DFT results

| formula | space group | theory | cell volume per atom [Å3/atom] |
|---|---|---|---|
| K₂GeTeO₆ | P3̄1c | HSE06+D3 | 13.7 |